Within ωB97X-D3(BJ), the transition state of the gas-phase silylation Cu(iPr-amd) + SiH2Cl2 → Cu(SiHCl2) + HiPr-amd (singlet path; HiPr-amd: N,N'-diisopropylacetamidine, iPr-amd: N,N'-diisopropylacetamidinate) is found to have a H-N distance (forming bond) of 1.49 Å and a Mayer's bond order for the nascent hydrogen-nitrogen bond of 0.18. the transition state of the gas-phase reaction MoCp2 + Si(NH2)(OSiH3)3 → MoH(NHSi(OSiH3)3)Cp2 (triplet path; second reactant: a molecular model of an amino group on oxide; surface modeled: silicon oxynitride) was studied in ωB97X-D3(BJ), where its breaking hydrogen–nitrogen bond distance equals 1.39 Å, its breaking-bond H-N MBO equals 0.30, its Mo-H distance (forming bond) equals 1.72 Å, its Mayer's bond order for the nascent molybdenum-hydrogen bond equals 0.59, its Mo-N distance (forming bond) equals 2.17 Å and its Mayer's bond order for the nascent molybdenum-nitrogen bond equals 0.38. the product complex of the gas-phase protolysis Cu(iPr-amd) + CH3CH(CH3)OH → Cu(CH3CH(CH3)O) + HiPr-amd (singlet; HiPr-amd: N,N'-diisopropylacetamidine, iPr-amd: N,N'-diisopropylacetamidinate) was studied in ωB97X-D3(BJ), where its H-N bond distance (bond that forms during the reaction) equals 1.01 Å and its H-N Mayer bond order (bond formed by the reaction) equals 0.98.